With r²SCAN, we obtain for NiCu (Pmmn) a nearest neighbours (Ni–Cu) of 2.46 Å. With r2SCAN shifted to the HSE06 gap, we obtain for AcH₂F₆ (C2/m, #12) a refractive index at long wavelengths of 1.51, an electronic permittivity of 2.27, a refractive index at 589 nm of 1.52, a birefringence at long wavelengths of 0.201, a birefringence at 589 nm of 0.228 and a Abbe number of 36. Calculations on Cr6NiIr5 (Immm) with r²SCAN yield a mean Bader charge (Cr) of 0.90 e, a mean Bader charge (Ni) of -0.31 e and a mean Bader charge (Ir) of -1.02 e. Calculations on HfFeCo₂ (R3̄m, #166) with r²SCAN yield a formation energy of -0.22 eV/atom. With r²SCAN, we obtain for KBeScSe₃ (Cmcm, #63) an energy above hull of 6 meV/atom, a cohesive energy of 4.27 eV/atom and a density of 3.77 g/cm³. Calculations on Cs3Pb2MgBr9 (P-3m1) with r2SCAN+rVV10 shifted to the HSE06 gap yield a refractive index at long wavelengths of 1.96, an electronic permittivity of 3.85, a refractive index at 589 nm of 2.05, a birefringence at long wavelengths of 0.001, a birefringence at 589 nm of 0.002 and a Abbe number of 14. Calculations on Ag₆GaAl (R3̄, #148) with r²SCAN yield a field gradient Vzz (Ag) of 3.61 ×10²¹ V/m², a field gradient's asymmetry (Ag) of 0.73, a field gradient Vzz (Ga) of 8.07 ×10²¹ V/m², a field gradient's asymmetry (Ga) of 0.00, a quadrupole coupling size (Ga) of 33.4 MHz and a highest NQR line (Ga) of 16.7 MHz. Calculations on Gd2O2(CN2) (P-3m1) with r²SCAN yield a distance to the next valence band of its spin of 0.00 eV. Calculations on AcSi₇P₁₀ (P1, #1) with r²SCAN yield a states at Fermi level with spin-orbit coupling of 0.22 per eV per atom. With r²SCAN, we obtain for MnPd3Cu4 (Immm) a shear modulus of 57.6 GPa, a Young's modulus of 154 GPa, a Poisson ratio of 0.34, a density of 9.87 g/cm³, a hydrostatic bulk modulus of 161 GPa and a universal anisotropy index of 1.0. Calculations on DyPdGe (Imm2, #44) with r²SCAN yield a bulk modulus of 109 GPa. Calculations on YBeF5 (C2/c) with r²SCAN yield an electrons per atom (filled shells, Y 4d) of 0.9, a band centre from the valence band top (filled shells, Y 4d) of -1.74 eV, an electrons per atom (filled shells, F 2p) of 5.6 and a band centre from the valence band top (filled shells, F 2p) of -1.16 eV.